GGA-PBEsol run on a-SiO₂ (4.1 OH/nm²), band of the Hf-O stretch of OH bonded to Hf (one mode per cell) at the reacting site after the step (O)2HfCl2* + H2O → (O)2HfCl(OH)* + HCl (earlier: HfCl4 binds at O-H and loses Cl as HCl, then the grafted group loses Cl as HCl to another O-H), cell area 1.5 nm² (remark: one small patch, and a learned potential made the glass; the product may have lower forms) finished: mean length of the stretching bonds = 1.900 Å
GGA-PBEsol run on a-InGaZnO₄ (6.9 OH/nm²), band of the antisymmetric W-F stretch of F bonded to W (mixed with the W-O stretch of OH bonded to Ga and W; the lower in wavenumber of 2 such; one mode per cell) at the reacting site after the step O-WF5* + H2O → O-WF4(OH)* + HF (earlier: WF6 binds at O-H and loses F as HF), cell area 1.2 nm² (remark: one small patch, and a learned potential made the glass; the product may have lower forms) finished: mean length of the stretching bonds = 1.924 Å
r²SCAN+rVV10 run on bare Al(111), band of the Ru-C stretch of CH2 bonded to C and Ru (mixed with the skeletal bend at C bonded to O and Ru; skeletal bend at Ru bonded to three Al and six C; the higher in wavenumber of 2 such; one mode per cell) at the reacting site after the step Ru(dmbd)(CO)3 → Ru(dmbd)(CO)2* + CO* (dmbd = 2,3-dimethylbutadiene), 1.1 nm² cell (remark: the product may have lower forms) finished: mean length of the stretching bonds = 2.203 Å, Cartesian force constant between the bond's two atoms (along the bond) = 4.1 eV/Å², share of the named motion in the band = 30 %
r²SCAN+rVV10 run on (2×1) reconstruction of clean Si(001), band of the antisymmetric Si-C stretch of C bonded to B and three Si (one mode per cell) at the reacting site after the step BH3(g) → BH2* + H* (at the two atoms of one dimer (bare Si and bare C)), cell area 2.4 nm² (remark: the product may have lower forms) finished: mean length of the stretching bonds = 2.015 Å, Cartesian force constant between the bond's two atoms (along the bond) = 4.6 eV/Å²